When hydrogen interstitial in low-density a-InGaZnO4 with a density of 4.75 g cm⁻³ (structure 7, 168 atoms per cell, E_F = E_C, μ = ½E(H2)) is calculated with HSE06 (relaxed in HSE06) (remark: a learned potential made the glass; not checked against measurements), the formation energy of the energetically most favourable site, charge +1 is -1.01 eV and the formation energy at the most stable site in charge state -1 (hydride only at charge -1) is 0.20 eV.
We ran r2SCAN meta-GGA on an O atom (neighbours In at 2.06 Å (which has 4 O), In at 2.06 Å (4 O), In at 2.39 Å (6 O); 3.32 Å from the defect) at interstitial H (charge -1; as H on metal; nearest metals Ga at 1.8 Å, In at 1.8 Å, In at 2.9 Å, Ga at 3.0 Å and Ga at 3.3 Å) in amorphous indium gallium oxide with an atomic In:Ga ratio of 2:1 (remark: not checked against measurements; a learned potential made the glass; usually not the lowest form at this charge; without the cell's charged background, about 0.2 eV higher per unit of positive charge; with the core hole its sign may differ) and found that its O 1s XPS binding energy shift (initial-state approximation) referenced to the mean of all O sites in the defect-free film is -0.28 eV and its ΔE_B(O 1s, initial state) with respect to the same site in the defect-free cell is 0.28 eV.
When MoOCl3* dissociation to MoCl3* + O* at the (321) surface of molybdenum is calculated with harmonic transition-state theory on optB88-vdW//rev-vdW-DF2 (remark: the same calculation in rev-vdW-DF2 missed its lab check on barriers; it probably has a faster way to split; a reactant or product has no intact minimum; further bonds break past the saddle), the log10 k_f(200 °C) in s⁻¹ is 8.3, the log10 k_f(300 °C) in s⁻¹ is 9.2, the log10 k_f(400 °C) in s⁻¹ is 9.9 and the log10 of the fraction of gas-phase collisions with the surface that lead to reaction at 300 °C is 0.0.
When the reaction Ta(NMe2)5 → Ta(NMe2)4* + NMe2* (dissociative adsorption) on Ru(0001) clean surface (1.01 nm² supercell) is calculated with rev-vdW-DF2//r2SCAN+rVV10 (remark: r2SCAN+rVV10 missed its lab check on barriers; crowded by its periodic images), the E_a from the adsorbed state is 0.37 eV, the E_TS − E(separated reactants) is -1.27 eV and the energetic span δE, max(E_j − E_i) with state j after state i is 0.37 eV.
We ran r2SCAN on r2SCAN+rVV10 geometries on a substrate-free alpha-Al2O3 film (R-3c corundum) with (0001) orientation and 8 layers of cations (1 oxygen per 20 Å² of each face exchanged for 2 fluorine apiece, indices for lattice parameters 4.8, 4.8 and 13.0 Å) (remark: not checked against measurements) and found that its surface energy per unit area (mean of both faces, relative to the crystal and free HF and H2O at 0 K) is -0.01 J/m², its energy relative to the bulk α (corundum, R-3c) phase and free HF and H2O at 0 K is -1.3 meV per cation, its energy of the exchange reaction between the bare film and HF, evolving H2O, per O replaced by 2 F (negative if exothermic) is -2.349 eV and its unsigned vacuum potential jump ΔV_vac between opposite faces is 0.00 eV.
We ran r2SCAN molecular dynamics on the recoil ejection of SiF2 from the surface of bare buckled-dimer Si(100)-p(2×2) + F (10.2 nm⁻²) (single trajectory, recoil energy 5.413 eV, whole SiF2 group kicked along the outward surface normal, 2 Si–Si bonds to the surface, group's Si atom 1.49 Å below the topmost atom, 1.18 nm² cell, 0 K) and found that its potential energy gained by the system at time 14.33 fs is 0.87 eV, its potential energy gained by the system at time 28.68 fs is 2.05 eV, its potential energy gained by the system at time 48.59 fs is 3.44 eV, its potential energy gained by the system at time 87.82 fs is 4.54 eV, its potential energy gained by the system at time 149.93 fs is 3.84 eV and its potential energy gained by the system at time 198.97 fs is 3.88 eV.
We ran ωB97M-V//ωB97X-D3(BJ) on gaseous IrMeF2 (name: difluoro(methyl)iridium) (remark: the singlet is spin-contaminated, so the true gap is probably about twice this) and found that its S–T gap E_singlet − E_triplet (without ZPVE) is 0.34 eV.
We ran r2SCAN+rVV10 on the reaction [C5H4N]* + Hf(MeCp)2Me(OMe) → Me* + [C5H4N]Hf(MeCp)2(OMe)* (Hf(MeCp)2Me(OMe) = methoxo(methyl)bis(methylcyclopentadienyl)hafnium) at a full inhibitor layer of pyridine (bound by pyridine → C5H4N* + ½ H2; 4.7 per nm²) on clean W(110) surface (surface cell area 1.48 nm²) (remark: not checked against measurements; from a constrained structure, not a true saddle) and found that its energy of the transition state with respect to the separated reactants is 3.31 eV and its activation barrier relative to the adsorbed state is 4.02 eV.